At the r2SCAN level, YPt2As in Pnma shows a volume per atom of 19 Å³/atom.

At the PBE level, U4Si2C3 in P4/mmm, tetragonal shows a volume per atom of 16 Å³/atom.

At the r2SCAN level, L12 Mn3Ir in Pm-3m shows a volume per atom of 14 Å³/atom.

According to r2SCAN, BaMgZnAs2 in P42/mmc, tetragonal has a volume per atom of 24 Å³/atom.